According to PBEsol on r2SCAN geometries, one impact of a neutral 50 eV Ar atom on bare Si(111), with adatoms and rest atoms (2×2) (incident along the normal, on a line that passes 1.28 Å from Si 1.3 Å below the top and 1.35 Å from Si 1.8 Å below the top, slab at 0 K, at the moment of the greatest force on the projectile) (remark: not checked against measurements; one trajectory, not a mean) has a potential energy relative to the slab at rest and the projectile at infinity of 14.07 eV.